Simulation summary

Calculations on a Mn atom occupying a Ga lattice site in InGaZnO<sub>4</sub> (indium gallium zinc oxide) (No. 10) (cation-ordered structure, total magnetic moment 3 μB for q = +1 and 4 μB for q = 0) with DD-r2SCAN (remark: such values missed their lab check) yield a vertical emission energy if radiative (electron capture at charge +1) of 1.28 eV, a vertical photoionization energy (electron release from charge 0) of 3.88 eV, a vertical emission energy if radiative (hole capture at charge 0) of 0.20 eV and a vertical photoionization energy (hole release from charge +1) of 2.80 eV.